DFT results

Crystal & Case & Functional & Remark & Result \\
\hline
clean (111) facet of Cu & reaction Mn(iPr-amd)2 → Mn(iPr-amd)* + iPr-amd* (Mn(iPr-amd)2 = bis(N,N'-diisopropylacetamidinato)manganese), 1.48 nm² supercell & RPBE//r2SCAN+rVV10 & not checked against measurements & energy change of reaction from isolated reactants to adsorbed products 1.14 eV \\
a-HfO$_{2}$ with an OH site density of 6.7 sites/nm² & reaction O-H* + Hf(NO3)4 → O-Hf(NO3)3* + HNO3 at a full inhibitor layer of butanethiol (bound by BuSH + OH* → C4H9S* + H2O; 3.3 per nm²), less one molecule per cell,, 1.19 nm² supercell & optB88-vdW//r2SCAN+rVV10 & not checked against measurements; one patch of a glass that a learned potential made & ΔE$_{r}$ for non-interacting reactants going to non-interacting products -0.71 eV \\
clean (0001) facet of Ru & reaction [C6H5N]H* + NiCp2 → [C6H5N]Ni(C5H5)* + CpH (NiCp2 = bis(cyclopentadienyl)nickel) at a full inhibitor layer of aniline (bound by aniline → C6H6N* + ½ H2; 1.9 per nm²), less one molecule per cell,, 1.57 nm² supercell & rev-vdW-DF2//r2SCAN+rVV10 & not checked against measurements & ΔE$_{r}$ for non-interacting reactants going to non-interacting products -1.29 eV \\
W(110) + (2×1)-O(3-fold hollow) at θ = 1/2 & reaction MoO2Cl2 → MoO2Cl* + Cl* at a full inhibitor layer of aniline (bound by aniline → C6H6N* + ½ H2; 3.5 per nm²), 1.70 nm² supercell & r2SCAN+rVV10 & not checked against measurements & energy change of reaction from isolated reactants to adsorbed products 0.06 eV \\